First-principles data

NaCuSe (space group P4/nmm), element: Cu by r2SCAN, harmonic → lowest zone-center optical phonon frequency from r2SCAN (imaginary modes shown as negative) 39 1/cm, r2SCAN wavenumber of the highest optical mode at Γ excluding the non-analytical term 186 1/cm, minimum r2SCAN phonon frequency at cell-doubling zone-boundary points (negative if imaginary) 20 1/cm, softest unstable phonon frequency calculated with the r2SCAN functional (negative, or 0 if there is none) 0 1/cm, maximum phonon wavenumber at the r2SCAN level 210 1/cm, first moment of the normalized r2SCAN phonon density of states 125 1/cm